| Compound | Case | Theory | Remark | Atomic layer deposition window, upper temperature (scanned 50–400 °C) [°C] |
|---|---|---|---|---|
| thermal ALD of Rh on Rh(211) from Rh(C2H4)2(acac), then H2 | doses: 10 Pa for 2 s then 100 Pa for 10 s, with 5 s purges, acac: acetylacetonate | a mean-field microkinetic model on r2SCAN+rVV10//rev-vdW-DF2 (worse than guessing on published processes) | this model missed its lab check; every site acts as a step edge in the model; the model has no sink for the precursor's carbon, so any that stays limits growth; no sign that the precursor is stable; saturation is unsure, as dense layers rebuild the surface; the slab's lower magnetic state isn't used; the window has gaps | 400 |
| RuCp2–O₂–H₂ thermal Ru ALD process on Ru(101̄5) | doses: 10 Pa for 2 s then 100 Pa for 10 s then 100 Pa for 10 s, with 5 s purges | a mean-field microkinetic model on optB88-vdW//rev-vdW-DF2 (worse than guessing on published processes) | this model missed its lab check; every site acts as a step edge in the model; the precursor already loosens a ligand as it lands; the model has no sink for the precursor's carbon, so any that stays limits growth; no sign that the precursor is stable | 400 |
| Ir(CH2CHCHCH2)Cp/H₂O thermal ALD process for Ir on Ir(211) | doses: 10 Pa for 2 s then 100 Pa for 10 s, with 5 s purges | a mean-field microkinetic model on r2SCAN+rVV10//rev-vdW-DF2 (worse than guessing on published processes) | this model missed its lab check; every site acts as a step edge in the model; the precursor already loosens a ligand as it lands; the model has no sink for the precursor's carbon, so any that stays limits growth; no sign that the precursor is stable | 400 |